Calculated properties

(010) CuInSeS surface (Cc), 11.9-Å-thick slab | PET-OMat-S (machine-learned potential) | E_surf 0.35 J/m²